| crystal | symmetry | method | volume [Å³/atom] |
|---|---|---|---|
| BaSrTe2 | P4/mmm | HSE06 | 40.8 |
| MoBrCl3 | C2/m | rVV10 | 24.3 |
| Y8FeSb3Se4 | R-3m | r2SCAN | 26.3 |
| HfTiInN | P-3m1 | PET-MAD-S 1.6 (machine-learned potential) | 15.7 |